First-principles data

Q: What does rev-vdW-DF2//r2SCAN+rVV10 give for the reaction MoO2Br* + H2 → MoHOBr(OH)* on hydroxylated monoclinic ZrO2(-111), with 4.5 bridging OH per nm², carrying the product of O-H* + MoO2Br2 → O-MoO2Br* + HBr (1.33 nm² cell) (remark: not checked against measurements)?
A: The activation energy from the adsorbed state is 1.72 eV, the transition-state energy referenced to the reactants at infinite separation is 1.58 eV and the ΔE_rxn (separated reactants → adsorbed products) is 0.46 eV.

Q: What does r2SCAN+rVV10 give for the reaction Ru(EtCp)2 → C14H17Ru* + H* (by C-H scission, on the surface's metal atoms; Ru(EtCp)2 = bis(ethylcyclopentadienyl)ruthenium) on W(110)-(2×1)-O (0.5 ML, threefold hollow sites) (surface cell area 1.13 nm²)?
A: The Bader charge of the reacting W atom at the transition state is 0.61 e, the Bader charge of the reacting C atom at the transition state is -0.44 e and the Bader charge of the reacting H atom at the transition state is -0.07 e.

Q: What does transition-state theory on rev-vdW-DF2//r2SCAN+rVV10 give for MoCl5 adsorbed on a full inhibitor layer of (dimethylamino)trimethylsilane (bound by SiMe3(NMe2) + H* → SiC3H9* + C2H7N; 2.7 per nm²) on amorphous MoO3 with 4.1 OH per nm² (a model of molybdenum's native oxide) (1.46 nm² cell, gas at 10 Pa) (remark: not checked against measurements; a surface atom is drawn up, over an unknown barrier; one patch of a glass that a learned potential made; with estimated vibrations)?
A: The log10 of the equilibrium fractional coverage by the intact molecule at 400 °C, ignoring reactions is -9.9.

Task: estimate the r2SCAN+rVV10 result for the reaction C5H7O2* + H2O → Hacac + OH* at a full inhibitor layer of acetylacetone (enol) (bound by Hacac → C5H7O2* + H*; 2.6 per nm²) on bare C54-TiSi2(001) (1.57 nm² cell) (remark: this method missed its lab check on layers' densities and losses; a structure isn't fully relaxed; the slab has a lower form).
Answer: ΔE_rxn (separated reactants → adsorbed products) -0.30 eV and product desorption energy 1.62 eV

Task: estimate the optB88-vdW//r2SCAN+rVV10 result for the reaction C3H9Si* + H2 → C3H10Si + H* at a full inhibitor layer of (dimethylamino)trimethylsilane (bound by SiMe3(NMe2) + H* → SiC3H9* + C2H7N; 2.8 per nm²) on (0001) surface of wurtzite CoO bearing 5.7 bridging OH groups per square nanometre, representing cobalt native oxide (surface cell area 1.40 nm²) (remark: r2SCAN+rVV10 missed its lab check on layers' densities and losses; this method nearly closes the oxide's gap).
Answer: transition-state energy referenced to the reactants at infinite separation 1.39 eV, greatest barrier out of a local minimum on the reaction path 1.24 eV, ΔE_rxn (separated reactants → adsorbed products) 0.93 eV, reaction energy from the separated reactants to the separated products 1.78 eV and product desorption energy 0.85 eV

Q: What does transition-state theory on ωB97M-V//r2SCAN+rVV10 give for tris(cyclopentadienyl)lanthanum adsorbed on a full inhibitor layer of aniline (bound by aniline + OH* → C6H6N* + H2O; 4.2 per nm²), less one molecule per cell, on a-HfO2 slab with 6.7 surface OH per nm² (surface cell area 1.19 nm²) (remark: not checked against measurements; one patch of a glass that a learned potential made; with estimated vibrations)?
A: The Arrhenius parameter Ea of molecular desorption at 250 °C is 1.33 eV, the 150 °C rate constant for desorption as the intact molecule, as log10(k/s⁻¹) is 3.9, the 250 °C rate constant for desorption as the intact molecule, as log10(k/s⁻¹) is 6.9 and the 350 °C rate constant for desorption as the intact molecule, as log10(k/s⁻¹) is 9.0.

Q: What does r2SCAN+rVV10 give for the reaction CCTBA → Co2(CO)6* + C6H10* (CCTBA = dicobalt hexacarbonyl tert-butylacetylene) at a full inhibitor layer of aniline (bound by aniline → C6H6N* + ½ H2; 4.5 per nm²) on pristine TiN(100) (surface cell area 1.78 nm²) (remark: not checked against measurements; a surface atom is drawn up, over an unknown barrier; from a constrained structure, not a true saddle; its electronic state is in doubt; the inhibitors move aside, over an unknown barrier)?
A: The transition-state energy referenced to the reactants at infinite separation is 4.98 eV and the activation energy from the adsorbed state is 5.60 eV.

Task: estimate the HSE06-D3(BJ)//r2SCAN+rVV10 result for the reaction Ru(tmm)(CO)3 → Ru(tmm)(CO)2* + CO (Ru(tmm)(CO)3 = tricarbonyl(trimethylenemethane)ruthenium) at a full inhibitor layer of (dimethylamino)trimethylsilane (bound by SiMe3(NMe2) → SiC4H12N* + CH3*; 0.9 per nm²) on amorphous Al2O3 with no terminating surface groups (surface cell area 1.11 nm²) (remark: not checked against measurements; one patch of a glass that a learned potential made).
Answer: ΔE_rxn (separated reactants → adsorbed products) 0.42 eV

Q: What does r2SCAN+rVV10 give for the reaction Ru(PhEt)(Et-chd) → Ru(PhEt)* + Et-chd (Ru(PhEt)(Et-chd) = (1-ethyl-1,4-cyclohexadiene)(ethylbenzene)ruthenium) on amorphous Si2N2O slab bearing NH2 (1.7 nm⁻²), OH (3.4 nm⁻²) and NH (3.4 nm⁻²) (surface cell area 1.18 nm²) (remark: not checked against measurements; its edge-sharing tetrahedra may be unusually reactive; one patch of a glass that a learned potential made; the slab has a lower form)?
A: The reaction energy from the separated reactants to the separated products is 1.78 eV.

Q: What does rev-vdW-DF2//r2SCAN+rVV10 give for the reaction C2H3O2* + N2H4 → AcOH + NHNH2* at a full inhibitor layer of acetic acid (bound by AcOH + OH* → C2H3O2* + H2O; 0.7 per nm²) on SiOCH model surface of methylated a-SiO2 (2.8 Si-CH3/nm², 1.4 OH/nm²) (surface cell area 1.45 nm²) (remark: r2SCAN+rVV10 missed its lab check on layers' densities and losses; a higher saddle may lie on the way; one patch of a glass that a learned potential made; the slab may have a lower form)?
A: The activation energy from the adsorbed state is 0.77 eV and the transition-state energy referenced to the reactants at infinite separation is 0.23 eV.

Q: What does transition-state theory on r2SCAN+rVV10 give for the reaction Si-H* + MoOCl4 → Si-Cl* + MoHOCl3 on H/Si(110) (1 H on each first-layer Si) (supercell area 1.25 nm², p_gas = 10 Pa) (remark: this method missed its lab check on sticking probabilities; an electron probably moves on adsorption; the path was followed in a higher electronic state; with estimated vibrations)?
A: The log10 of net reaction events per site per second at 150 °C, disregarding competing reactions is -10.4, the log10 of net reaction events per site per second at 250 °C, disregarding competing reactions is -8.5, the log10 of net reaction events per site per second at 350 °C, disregarding competing reactions is -7.2 and the log10 of net reaction events per site per second at 450 °C, disregarding competing reactions is -6.2.

Q: What does r2SCAN+rVV10 give for the reaction Si-H* + MoOCl4 → Si-Cl* + MoHOCl3 on Si0.5Ge0.5(100)-(2×1) slab with one H adsorbed on each atom of the surface dimers (surface cell area 1.22 nm²) (remark: this method missed its lab check on barriers; a higher saddle may lie on the way; a lower path may exist; one random arrangement of the alloy)?
A: The transition-state energy referenced to the reactants at infinite separation is -0.02 eV.

Q: What does transition-state theory on rev-vdW-DF2//r2SCAN+rVV10 (no better than guessing on published processes) give for the initial uptake of Ge2H6 with no inhibitor on Si(110), with one H on each top Si atom versus amorphous SiO2 with 4.1 OH per nm² (precursor at 10 Pa) (remark: this method missed its lab check on sticking probabilities; first steps on ideal surfaces, not a film's selectivity; one patch of a glass that a learned potential made; the slab has a lower form; this approach missed its lab check on selectivity; uptake on H-terminated Si(110) is rough)?
A: The log10 of the uptake rate on H-terminated Si(110) over that on SiO2 at 400 °C is -5.9, the log10 of the uptake rate on H-terminated Si(110) over that on SiO2 at 500 °C is -5.0 and the log10 of the uptake rate on H-terminated Si(110) over that on SiO2 at 600 °C is -4.3.

Q: What does optB88-vdW//r2SCAN+rVV10 give for the reaction MoF6 → MoF6* (between the inhibitors) at a full inhibitor layer of trimethoxy(propyl)silane (bound by Si(nPr)(OMe)3 → SiC5H13O2* + CH2O* + ½ H2; 2.0 per nm²) on pristine Mo(110) (surface cell area 1.54 nm²) (remark: not checked against measurements; the adsorbed precursor is ionized, so this holds only at about one per cell; the top may be a constrained point on the way into the layer)?
A: The activation energy from the adsorbed state is 0.30 eV.

Task: estimate the transition-state theory on rev-vdW-DF2//r2SCAN+rVV10 result for the reaction C4H9S* → C4H8 + SH* at a full inhibitor layer of butanethiol (bound by BuSH → C4H9S* + ½ H2; 5.4 per nm²) on pristine Pt(111) (surface cell area 1.67 nm²) (remark: r2SCAN+rVV10 missed its lab check on layers' densities and losses; a higher saddle may lie on the way; the loss may only thin the layer; the reference surface relaxed to a lower form; with estimated vibrations).
Answer: log10 of net reaction events per site per second at 150 °C, disregarding competing reactions -5.3, log10 of net reaction events per site per second at 250 °C, disregarding competing reactions -1.9, log10 of net reaction events per site per second at 350 °C, disregarding competing reactions 0.5 and log10 of net reaction events per site per second at 450 °C, disregarding competing reactions 2.2

Q: What does transition-state theory on optB88-vdW//r2SCAN+rVV10 give for butanal adsorbed on bare cubic-phase TaN(100) with a distortion (surface cell area 1.54 nm²) (remark: not checked against measurements; a bond of the adsorbed molecule is much longer than in the gas; its electronic state is in doubt; the ideal slab's distortion is peculiar to this cell)?
A: The Arrhenius parameter Ea of molecular desorption at 250 °C is 2.54 eV, the 150 °C rate constant for desorption as the intact molecule, as log10(k/s⁻¹) is -10.9, the 250 °C rate constant for desorption as the intact molecule, as log10(k/s⁻¹) is -5.1, the 350 °C rate constant for desorption as the intact molecule, as log10(k/s⁻¹) is -1.2 and the 450 °C rate constant for desorption as the intact molecule, as log10(k/s⁻¹) is 1.7.

Task: estimate the transition-state theory on rev-vdW-DF2//r2SCAN+rVV10 result for the reaction Ru(cymene)(chd·H)* + H2 → RuH(cymene)(chd·H)* + H* (with that H on an atom that held the fragment, and then RuC16H24 leaves to the gas) on product state of O-H* + Ru(cymene)(chd) → O-Ru(cymene)(chd·H)* on amorphous TiO2 with 4.1 OH per nm² (supercell area 1.46 nm², p_gas = 10 Pa) (remark: not checked against measurements; a lower path may exist; one patch of a glass that a learned potential made).
Answer: base-10 logarithm of the unimolecular rate constant from the adsorbed state in s⁻¹ at 250 °C 0.0

Task: estimate the transition-state theory on rev-vdW-DF2//r2SCAN+rVV10 result for MoO2Cl2 adsorbed on a full inhibitor layer of butylphosphonic acid (bound by BuPO3H2 → PC4H10O3* + ½ H2; 5.4 per nm²), less one molecule per cell, on bare Co(0001) (1.47 nm² cell, gas at 10 Pa) (remark: not checked against measurements; it binds more strongly between the inhibitors; rates may be too high at low temperature; with estimated vibrations).
Answer: log10 of the equilibrium fractional coverage by the intact molecule at 400 °C, ignoring reactions -8.3

Task: estimate the transition-state theory on r2SCAN+rVV10 result for the reaction Ge2H6 → GeH2(GeH3)* + H* on p(2×2) asymmetric-dimer structure of clean Ge(100) (supercell area 1.28 nm², p_gas = 10 Pa) (remark: this method missed its lab check on sticking probabilities; a lower path may exist).
Answer: Arrhenius activation energy of the surface reaction starting from the adsorbed state at 250 °C 0.37 eV, lg(A/s⁻¹) for the forward reaction of the adsorbed reactant, T = 250 °C 11.8, base-10 logarithm of the unimolecular rate constant from the adsorbed state in s⁻¹ at 250 °C 8.2, log10 of the rate constant of the reverse reaction in s⁻¹ at 250 °C -2.1 and log₁₀ of the forward reaction rate per surface site (s⁻¹) at 250 °C, back reaction ignored 1.6

Task: estimate the transition-state theory on r2SCAN+rVV10 result for dicobalt hexacarbonyl tert-butylacetylene adsorbed on a full inhibitor layer of aniline (bound by aniline → C6H6N* + ½ H2; 5.4 per nm²), less one molecule per cell, on bare Cu(111) (1.48 nm² cell, gas at 10 Pa) (remark: not checked against measurements; with estimated vibrations).
Answer: log10 of the equilibrium fractional coverage by the intact molecule at 250 °C, ignoring reactions -8.3

Task: estimate the transition-state theory on rev-vdW-DF2//r2SCAN+rVV10 result for tetrakis(dimethylamido)hafnium adsorbed on a full inhibitor layer of 3-hexyne (bound by hexyne → C6H10*; 0.6 per nm²) on Ru(0001) surface covered by disordered RuO2 with 3.8 OH/nm² (Ru native-oxide model) (supercell area 1.57 nm², p_gas = 10 Pa) (remark: not checked against measurements; its electronic state is in doubt; one patch of a glass that a learned potential made; with estimated vibrations).
Answer: log10 of the equilibrium fractional coverage by the intact molecule at 250 °C, ignoring reactions 0.0

Q: What does HSE06-D3(BJ)//r2SCAN+rVV10 give for the reaction MoO2Br* + H2 → MoHO2* + HBr on AlN(0001) (3 NH2 + 1 NH3 on every four surface Al atoms) with the surface product of N-H* + MoO2Br2 → N-MoO2Br* + HBr (surface cell area 1.00 nm²) (remark: not checked against measurements; an unconfirmed saddle; the polar slab has an unscreened field; the precursor's own reaction is doubtful)?
A: The activation energy from the adsorbed state is 1.41 eV and the transition-state energy referenced to the reactants at infinite separation is 1.31 eV.

Task: estimate the optB88-vdW//r2SCAN+rVV10 result for the reaction [C6H6N]* + Ru(tmm)(CO)3 → [C6H6N]Ru(tmm)(CO)2* + CO (Ru(tmm)(CO)3 = tricarbonyl(trimethylenemethane)ruthenium) at a full inhibitor layer of aniline (bound by aniline → C6H6N* + ½ H2; 3.0 per nm²) on pristine Rh(111) (surface cell area 0.99 nm²) (remark: not checked against measurements; its electronic state is in doubt; r2SCAN+rVV10's magnetism here may be an artefact).
Answer: ΔE_rxn (separated reactants → adsorbed products) -0.02 eV and reaction energy from the separated reactants to the separated products 0.39 eV

Task: estimate the transition-state theory on optB88-vdW//r2SCAN+rVV10 result for the reaction C5H13O3Si* + H2 → C5H14O3Si + H* at a full inhibitor layer of trimethoxy(propyl)silane (bound by Si(nPr)(OMe)3 + H* → SiC5H13O2* + CH4O; 2.0 per nm²) on amorphous WO3 surface bearing 4.1 OH groups per square nanometer, a model of the native oxide on W metal (supercell area 1.46 nm², p_gas = 10 Pa) (remark: r2SCAN+rVV10 missed its lab check on layers' densities and losses; one patch of a glass that a learned potential made; the reference surface relaxed to a lower form).
Answer: log10 of the rate constant of the reverse reaction in s⁻¹ at 250 °C 8.9, log10 k_des (k_des in s⁻¹) for the gaseous product at 250 °C 11.6 and log10 of the probability of reaction per gas-surface collision at 250 °C -22.8